Calculated properties

With transition-state theory on rev-vdW-DF2//r²SCAN+rVV10, we obtain for the reaction Zr(NMe2)4 → C8H23N4Zr* + H* (by C-H scission; Zr(NMe2)4 = tetrakis(dimethylamido)zirconium) at a full inhibitor layer of butanethiol (bound by BuSH → C4H9S* + ½ H2; 6.1 per nm²), less one molecule per cell, on Cu(111) (clean surface) (1.48 nm² surface unit cell, gas-phase pressure of 10 Pa) (remark: not checked against measurements; a product has no bond to the surface, and might desorb; with estimated vibrations) a log10 of the net rate per site in s⁻¹, ignoring competing reactions (150 °C) of -29.7, a log10 of the net rate per site in s⁻¹, ignoring competing reactions (250 °C) of -24.9 and a log10 of the net rate per site in s⁻¹, ignoring competing reactions (350 °C) of -21.6.
Calculations on the reaction N-H* + Ru(EtCp)2 → N-Ru(EtCp)* + EtCpH (Ru(EtCp)2 = bis(ethylcyclopentadienyl)ruthenium) at a full inhibitor layer of CF3COOH (bound by CF3COOH + NH2* → C2O2F3* + NH3; 3.4 per nm²) on NH<sub>2</sub>/NH-terminated amorphous Si<sub>3</sub>N<sub>4</sub> (4.3 NH<sub>2</sub>/nm², 4.3 NH/nm²) (1.16 nm² surface unit cell, gas-phase pressure of 10 Pa) with transition-state theory on ωB97M-V//r²SCAN+rVV10 (remark: not checked against measurements; its edge-sharing tetrahedra may be unusually reactive; one patch of a glass that a learned potential made; the slab has a lower form; with estimated vibrations) yield a log10 of the net rate per site in s⁻¹, ignoring competing reactions (150 °C) of -42.5, a log10 of the net rate per site in s⁻¹, ignoring competing reactions (250 °C) of -34.6 and a log10 of the net rate per site in s⁻¹, ignoring competing reactions (350 °C) of -29.3.
Calculations on 2H-MoS<sub>2</sub> (P63/mmc) doped on the S site to As/(As + S) = 6.25% (2.3×10²¹ cm⁻³) (layered bulk, neutral dopants in a periodic supercell, undoped r2SCAN+rVV10 lattice parameters, without SOC) with HSE06 on r²SCAN+rVV10 geometries (remark: this method missed its lab check) yield an optical effective mass along c (undoped host with as many holes in rigid bands) of 1.16 m_e and an optical effective mass perpendicular to c (undoped host with as many holes in rigid bands) of 0.786 m_e.
With r2SCAN meta-GGA, we obtain for an O atom (bonded to 1 In and 2 Ga; to 2 In and 2 Ga without the defect; 2.34 Å from the defect) at interstitial H (charge -1; as a hydroxyl; nearest metals Zn at 2.2 Å, Zn at 2.3 Å, Ga at 2.4 Å, In at 2.7 Å and In at 3.0 Å) in amorphous form of InGaZnO<sub>4</sub> (remark: not checked against measurements; a learned potential made the glass; it may ionize in a larger cell; metals trap two of the electrons, and in HSE06 such forms are almost never as stable as charge +1; includes a lasting rearrangement of the glass; without the cell's charged background, about 0.2 eV higher per unit of positive charge; with the core hole its sign may differ) an initial-state O 1s binding-energy shift (relative to its element's mean in the defect-free film) of -0.10 eV and an initial-state O 1s binding-energy shift (relative to the same atom without the defect) of 0.00 eV.
With transition-state theory on r²SCAN+rVV10, we obtain for the reaction HfCp(OMe)3 → C8H13HfO3* + H* (by C-H scission; HfCp(OMe)3 = (cyclopentadienyl)trimethoxohafnium) on Co(0001) (clean surface) (0.84 nm² surface unit cell, gas-phase pressure of 10 Pa) (remark: this method missed its lab check on sticking probabilities; assumes that the H is carried off; crowded by its periodic images) a log10 of the net rate per site in s⁻¹, ignoring competing reactions (150 °C) of 4.1, a log10 of the net rate per site in s⁻¹, ignoring competing reactions (250 °C) of 4.1, a log10 of the net rate per site in s⁻¹, ignoring competing reactions (350 °C) of 4.1 and a log10 of the net rate per site in s⁻¹, ignoring competing reactions (450 °C) of 4.0.
Calculations on vacant O site in amorphous Ga–Zn oxide (Ga:Zn = 2:1) (structure 4, 168 atoms per cell) with HISS + transition-state theory with r²SCAN prefactors (remark: a learned potential made the glass; not checked against measurements) yield a log10 of the defect's diffusivity in cm²/s (at 100 °C, Fermi level at the conduction band minimum, with trapping at charge 0) of -42.2, a log10 of the defect's diffusivity in cm²/s (at 200 °C, Fermi level at the conduction band minimum, with trapping at charge 0) of -33.5, a log10 of the defect's diffusivity in cm²/s (at 300 °C, Fermi level at the conduction band minimum, with trapping at charge 0) of -27.8 and a log10 of the defect's diffusivity in cm²/s (at 400 °C, Fermi level at the conduction band minimum, with trapping at charge 0) of -23.7.
Calculations on a Zn atom (neighbours O at 1.86, 1.96, 2.05, 2.21 and 2.31 Å; nearest metal Ga at 2.84 Å) in In-Ga-Zn oxide (amorphous, 1:2:1 metal atomic ratio) (sample 1, generated by quenching, no defect introduced) with r2SCAN meta-GGA (remark: not checked against measurements; a learned potential made the glass) yield an initial-state Zn 1s binding-energy shift (relative to its element's mean in the defect-free film) of -0.13 eV.
With B2GP-PLYP-D3(BJ)//ωB97X-D3(BJ), we obtain for the gas-phase ion-pair formation e⁻ + SiCl2(NEtMe) → SiCl(NEtMe)⁺ + Cl⁻ + e⁻ (remark: not checked against measurements) a thermochemical threshold energy at 0 K of 7.49 eV.
With RPBE//rev-vdW-DF2, we obtain for Al(N(CH<sub>3</sub>)<sub>2</sub>)Cl<sub>2</sub>* → Al(N(CH<sub>3</sub>)<sub>2</sub>)Cl* + Cl* on the Al/Ir-terminated IrAl(110) surface an activation barrier from the adsorbed reactant of 0.26 eV and an energy of the transition state relative to the gas-phase reactant of -0.93 eV.
Calculations on the reaction OH(surface) + 1/2 Cl2(g) → Cl(surface) + 1/2 O2(g) + 1/2 H2(g) on hydroxylated monoclinic HfO<sub>2</sub> (001) slab, 7.6 bridging OH per nm², 5.7 OH per nm² replaced by Cl (1.05 nm² slab cell) with rev-vdW-DF2//r²SCAN+rVV10 (remark: not checked against measurements) yield a mean reaction energy (from zero up to this coverage) of 1.64 eV.
With optB88-vdW on rev-vdW-DF2 geometries, we obtain for an ordered monolayer of the alkyne C8H6 (Si-H* + R-C≡CH → Si-CH=CHR*, R = phenyl) on Si(111), with one H on each top Si atom (3.13 molecules per nm², 2 per cell) (remark: this kind of calculation missed its lab check; such changes were mostly too negative) a change in work function on coating (the step in the vacuum level, with no band bending) of -0.81 eV.
With ωB97M-V/C-PCM//B3LYP-D4, we obtain for the transformation of HF plus Si(OH)<sub>3</sub>(OBF<sub>2</sub>) into BF<sub>3</sub> plus Si(OH)<sub>4</sub> under aqueous conditions (1 M undissociated species in pure water, implicit solvent only) (remark: ωB97M-V favors borates' fluorination far too much, to judge by measurements) a Gibbs energy of reaction at 25 °C of -6.5 kJ/mol.
With ωB97M-V//ωB97X-D3(BJ), we obtain for the gas-phase dissociation SnMe3(SMe) → SnMe3 + SMe (remark: not checked against measurements) a bond dissociation energy at 0 K of 3.08 eV.
Calculations on the dissociation of adsorbed MoO(NH<sub>2</sub>)Cl<sub>4</sub> into adsorbed MoO(NH)Cl<sub>4</sub> and H on Mo/N-terminated β-Mo<sub>2</sub>N(001) with harmonic transition-state theory on RPBE//rev-vdW-DF2 yield a log10 of the forward rate constant in s⁻¹ (200 °C) of 0.9, a log10 of the forward rate constant in s⁻¹ (300 °C) of 3.0, a log10 of the forward rate constant in s⁻¹ (400 °C) of 4.5 and a log10 of the backward rate constant in s⁻¹ (300 °C, per site at unit coverages) of 3.1.
Calculations on MoCl5 adsorbed on a full inhibitor layer of acetic acid (bound by AcOH + OH* → C2H3O2* + H2O; 5.4 per nm²), less one molecule per cell, on amorphous Al2O3 with 7.2 OH per nm² (1.11 nm² cell) with r²SCAN+rVV10 (remark: one patch of a glass that a learned potential made; the reference layer relaxed to a lower form; the slab has a lower form) yield a shortest distance from the molecule's Mo to an inhibitor's O of 2.01 Å, a height of the precursor's Mo above the undisturbed layer's top heavy atom of 0.0 Å and a net Bader charge of the adsorbed molecule of -0.23 e.
Calculations on an isolated system of one neutral iron atom and one neutral rhenium atom (for the lowest-energy unrestricted determinant found) with scalar-relativistic r²SCAN yield an expectation value of S² (0.7 Å apart) of 3.89, an expectation value of S² (0.8 Å apart) of 3.81, an expectation value of S² (0.9 Å apart) of 3.83, an expectation value of S² (1 Å apart) of 3.77, an expectation value of S² (1.1 Å apart) of 3.76 and an expectation value of S² (1.2 Å apart) of 3.76.
With HSE06-D3(BJ)//r²SCAN+rVV10, we obtain for the ligand transfer F* + Si(CH3)4 → CH3* + SiF(CH3)3, which hands CH3 to a top Si atom (originally bonded to 3 O and 1 F) on non-crystalline SiO<sub>2</sub> with 4.1 F atoms per square nanometre (1.45 nm² slab cell) (remark: not checked against measurements; one patch of a glass that a learned potential made) an adsorption energy before reaction (negative if bound) of -0.57 eV, a reaction energy (from the separated reactants to the separated products) of -0.23 eV, a reaction energy (from the separated reactants to the adsorbed products, before desorption) of -0.51 eV and a desorption energy of the gaseous product of 0.28 eV.
Calculations on host Zn-O bond close to the interface of an amorphous Al<sub>2</sub>O<sub>3</sub> film on amorphous InGaZn<sub>4</sub>O<sub>7</sub> (0.2 Å into the amorphous Al2O3 from interface 1, total charge 0, reaction: Zn-O + H2O → Zn-OH + H-O) with HSE06 hybrid DFT (remark: one path at one site in one model; not checked against measurements) yield an energy of the initial state relative to the neutral site alone and H2O in the gas of 0.69 eV, an energy of the transition state relative to the neutral site alone and H2O in the gas of 2.15 eV and an energy of the final state relative to the neutral site alone and H2O in the gas of 0.86 eV.
With rev-vdW-DF2, we obtain for Mg in place of one Mo atom in the top plane of the stepped Mo(321) surface (remark: this method missed its lab check on pure metals) a substitution energy (Mg taken from solid Mg, Mo returned to solid Mo) of -0.86 eV and a segregation energy (from the like site 4.0 Å deep, negative if this site is favored) of -1.64 eV.
Calculations on Mo-site Ir in amorphous Mo<sub>2</sub>C (averaged over sites) with PBEsol on r²SCAN geometries (remark: not checked against measurements; a learned potential made the glass; sites were chosen for an easy hop of the host's atom) yield a barrier to hop into a neighbouring Mo vacancy of 0.84 eV.
Calculations on the etch step (*Ge)(*GeH)(*Si)Si(OH) + H2O(g) + H2O(g) → (*Ge)(*GeH)Si(OH)2 + *SiH + H2O(g) (H2O breaking the Si-Si back bond, with a second H2O as the proton's relay) on H-terminated Si<sub>0.5</sub>Ge<sub>0.5</sub>(100)-(2×1) with one H per dimer atom (1.22 nm² surface cell, reaction at Si breaking its 2.36 Å bond, initial-state bond distances 1.66 Å (O), 2.36 Å (Si), 2.41 Å (Ge) and 2.47 Å (Ge)) with HSE06-D3(BJ)//r²SCAN+rVV10 (remark: its k-points omit Γ, so the gap may be too wide; one random arrangement of the alloy) yield a lowest unoccupied level of the slab (after the step, with any gaseous product gone, relative to vacuum) of -3.03 eV.
Calculations on an O_3≡Si• defect near the SiO<sub>2</sub>/Si(001) interface (model 4) (3.8 Å into the a-SiO<sub>2</sub> from interface 1) with HSE06 hybrid DFT (remark: one site in one model; one charge is only metastable; this method missed its lab check) yield a transition level above valence band of Si (+1/0) of 1.26 eV and a transition level above valence band of Si (0/-1) of 2.09 eV.
Calculations on a-C:H (36% H) containing one added K atom (q = 0, mean over supercells) with r2SCAN meta-GGA (remark: the glass is a bond-switching model; charge or spin leaves the guest in some cells) yield a Bader charge of K (at the transition state of migration) of 0.81 e, a net spin moment (at the transition state of migration) of 1 μB, a distance from K to its nearest atom (at the transition state of migration) of 2.09 Å and a strain energy of the glass (at the transition state of migration) of 0.61 eV.
With scalar-relativistic r²SCAN, we obtain for an isolated system of one neutral neon atom and one neutral magnesium atom (for the lowest-energy unrestricted determinant found) a net number of unpaired spins (1.5 Å apart) of 0.00, a net number of unpaired spins (1.6 Å apart) of 0.00, a net number of unpaired spins (1.8 Å apart) of 0.00, a net number of unpaired spins (2 Å apart) of 0.00, a net number of unpaired spins (2.2 Å apart) of 0.00 and a net number of unpaired spins (2.4 Å apart) of 0.00.
With rev-vdW-DF2, we obtain for SiClF on the Si-terminated (111) surface of C54-phase TiSi<sub>2</sub> a net Bader charge on the adsorbate of -0.27 e, a work function change on adsorption (one adsorbate per 1.36 nm²) of 0.24 eV and a highest harmonic wavenumber of the adsorbate of 798 cm-1.
With rev-vdW-DF2//r²SCAN+rVV10, we obtain for the reaction Ru(tmm)(CO)3 → Ru(tmm)(CO)2* + CO* (Ru(tmm)(CO)3 = tricarbonyl(trimethylenemethane)ruthenium) at a full inhibitor layer of pivalic acid (bound by tBuCOOH → C5H9O2* + ½ H2; 3.8 per nm²), less one molecule per cell, on bare Ru(0001) (1.57 nm² cell) (remark: not checked against measurements; the inhibitors move aside, over an unknown barrier) a reaction energy (from the separated reactants to the adsorbed products) of -2.25 eV.
Calculations on the Langmuir–Hinshelwood reaction between Al(N(CH<sub>3</sub>)<sub>2</sub>)3* and TiBr<sub>4</sub>* giving Al(N(CH<sub>3</sub>)<sub>2</sub>)3Br* and TiBr<sub>3</sub>* on an Al-terminated γ-TiAl(110) slab with optB88-vdW//rev-vdW-DF2 (remark: the same calculation in rev-vdW-DF2 missed its lab check; the program warned about an electronic state) yield an activation barrier from the separately adsorbed reactants of 0.86 eV.
Calculations on the gas-phase reaction CH3N(CH3)CH2CHNCH3 → CH3NCHCH2 + N(CH3)2 with r²SCAN-D4//PBE0-D3(BJ) (remark: not checked against measurements) yield a reaction enthalpy at 298 K of 233.8 kJ/mol.
Calculations on the reaction La* + 3 Cl* + 2 Hacac(g) → La vacancy + LaCl(acac)2(g) + 2 HCl(g) at a top La atom (originally bonded to 8 Cl) on LaCl<sub>3</sub>(10-10) (1.96 nm² slab cell) with r²SCAN+rVV10 (remark: this method missed its lab check on which materials etch) yield an overall reaction energy per atom removed of 4.09 eV.
With PBE0-D3(BJ)//ωB97X-D3(BJ), we obtain for gaseous Zr(NH2)2(NMe2)2 (name: diamidobis(dimethylamido)zirconium) (remark: not checked against measurements) a vertical ionization energy of 7.45 eV and an adiabatic ionization energy of 6.74 eV.
Calculations on gaseous MoFCl5 (name: pentachlorofluoromolybdenum) with binary-encounter-Bethe (BEB) theory on Hartree-Fock orbitals with an ωB97M-V threshold (remark: not checked against measurements; Hartree-Fock's electronic state may differ from DFT's) yield an electron-impact ionization rate coefficient (Maxwellian electrons, kT = 2 eV) of 2e-16 m³/s, an electron-impact ionization rate coefficient (Maxwellian electrons, kT = 3 eV) of 2.3e-15 m³/s, an electron-impact ionization rate coefficient (Maxwellian electrons, kT = 5 eV) of 1.9e-14 m³/s and an electron-impact ionization rate coefficient (Maxwellian electrons, kT = 10 eV) of 1.1e-13 m³/s.
Calculations on a C atom (in C2H6N; bonded to 3 H and N; one of 2 alike) of the adsorbed product of the step Hf(NMe2)4 → Hf(NMe2)3* + NMe2* on bare Al(111) (coverage 0.91 per nm²) with RPBE ΔSCF on r²SCAN+rVV10 geometries (remark: its lab check passed, but had no case like this; the product may have lower forms) yield a core-level C 1s binding energy (from the Fermi level, calibrated to one measured line) of 285.60 eV.